Computed values

Compound & Functional & Valence band offset of KF with respect to La$_2$O$_2$S [eV] & Conduction band offset of KF with respect to La$_2$O$_2$S [eV] \\
\hline
B1 KF (100)/trigonal La$_2$O$_2$S (01$\bar{1}$1) heterointerface & r2SCAN+rVV10 with HSE06 band edges & -3.93 & 0.387 \\